DFT results

[r²SCAN] fluorine solute at the Σ5 (310)[001] coincidence-site-lattice symmetric tilt boundary in bcc tungsten, 1 solute atom per 0.79 nm² (remark: not checked against measurements): solute energy at the most stable free-surface site on either side of the fracture, relative to substitutional solution in bulk W (negative = segregates) = -7.17 eV